Crystal; Case; Theory; Remark; Binding energy Eb of the tungsten 4f7/2 level with respect to the Fermi energy after calibration to one experimental line [eV]; Tungsten 4f7/2 core-electron binding energy shift (ΔCEBE) from the same level in the substrate [eV]
pristine tungsten (110) substrate; "surface W atom (bonded to 10 W, and to Br of the adsorbate; level with the adsorbate-free surface's top heavy atom; one of 4 alike) beside reacted HfBr4 (split into Br2Hf (on W) and 2 × Br (on W)), areal coverage of 0.88 per square nanometer"; PBEsol ΔSCF on r2SCAN+rVV10 geometries; "its lab check passed, but had no case like this; other products may be lower"; 31.22; -0.17